Computed values

Calculations on H interstitial near the amorphous Al₂O₃/amorphous SiO₂ interface (host a-SiO₂, depth from interface 2: 0.3 Å, bonded neighbors: 1 O at q = +1, 1 Al at q = -1) with r2SCAN (remark: one site in one model; its depth differs with its charge; the same calculation in HSE06 missed its lab check) yield a transition level above valence band of amorphous Al2O3 (+1/-1) of 2.94 eV.